{"compound": "Pb2ZrTiO6", "space_group": "I4/m, #87", "system": "+2.4% equibiaxial strain in (001), other strain components zero", "method": "MACE-MPA-0 (machine-learned potential)", "energy relative to the unstrained cell [meV/atom]": 16.15, "mean in-plane stress, positive in tension [GPa]": 7.514}
{"compound": "In4PAsSb2", "space_group": "I-4", "system": "+0.75% biaxial strain in the (001) plane", "method": "LDA", "energy relative to the unstrained cell [meV/atom]": 0.715, "mean in-plane stress, positive in tension [GPa]": 0.525}
{"compound": "HfZrTi2O8", "space_group": "Pmmm, #47", "system": "(001) biaxial strain, ε = -1%", "method": "PBE", "energy relative to the unstrained cell [meV/atom]": 4.084, "mean in-plane stress, positive in tension [GPa]": -5.674}
{"compound": "CoNi4Si10", "space_group": "R-3m, #166", "system": "-2.25% [0001] uniaxial strain", "method": "GFN1-xTB (tight binding)", "energy relative to the unstrained cell [meV/atom]": 1.972, "uniaxial stress, positive in tension [GPa]": -1.997}
{"compound": "InGaAlP3", "space_group": "P3m1, #156", "system": "(0001) biaxial strain, ε = -2%", "method": "AM05", "energy relative to the unstrained cell [meV/atom]": 9.546, "mean in-plane stress, positive in tension [GPa]": -3.514}
{"compound": "TiO2(B)", "system": "(001) biaxial strain, ε = -1.5%", "method": "GFN1-xTB (tight binding)", "energy relative to the unstrained cell [meV/atom]": 4.620, "mean in-plane stress, positive in tension [GPa]": -4.789}
{"compound": "Ba2SrTi3O9", "space_group": "Pm", "system": "+1.6% biaxial strain in the (001) plane, other dimensions held", "method": "PBE", "energy relative to the unstrained cell [meV/atom]": 4.970, "mean in-plane stress, positive in tension [GPa]": 3.929}
{"compound": "brownmillerite-type Sr2In2O5", "system": "under uniaxial strain of +1.6% in the [100] direction, other dimensions fixed", "method": "r2SCAN", "energy relative to the unstrained cell [meV/atom]": 1.705, "uniaxial stress, positive in tension [GPa]": 2.513}
{"compound": "Mg2GaAl3O8", "space_group": "Cm, #8", "system": "under uniaxial strain of +2.4% in the [010] direction, other dimensions fixed", "method": "MACE-MPA-0+D3(BJ) (machine-learned potential)", "energy relative to the unstrained cell [meV/atom]": 4.810, "uniaxial stress, positive in tension [GPa]": 6.153}
{"compound": "HfZrTi2Mo2N6", "space_group": "Pm, #6", "system": "+2% equibiaxial strain in (001), other strain components zero", "method": "PET-OMAD-S (machine-learned potential)", "energy relative to the unstrained cell [meV/atom]": 14.19, "mean in-plane stress, positive in tension [GPa]": 10.60}
{"compound": "alpha-Si3N4", "space_group": "P31c", "system": "-1.5% uniaxial strain along [11-20], other dimensions held", "method": "PBEsol", "remark": "doubtful", "energy relative to the unstrained cell [meV/atom]": 3.146}
{"compound": "Cu2CoSiS4", "space_group": "I-42m", "system": "+1.6% biaxial strain in the (001) plane", "method": "SevenNet-0 (machine-learned potential)", "energy relative to the unstrained cell [meV/atom]": 1.587, "mean in-plane stress, positive in tension [GPa]": 0.918}